r2SCAN on HSE06 geometries run on m-zirconium oxide, (V_O–Mg_Zr) defect complex, charge -1, spin 1/2, on the O site with 3 Zr at a mean 2.09 Å, about C1 symmetry, nucleus: Zr with 6 O at 2.04 to 2.26 Å, with the most spin (remark: hardly checked against measurements for such a metal; much of the isotropic part may be the PAW potential's error; the isotropic part is numerically unsure by about 3 MHz; the orbital term is left out, and may be large; the isotropic part lacks core polarization; in a test radical the isotropic part was over 25% off the all-electron value) finished: isotropic ⁹¹Zr hyperfine coupling a = -97.4 MHz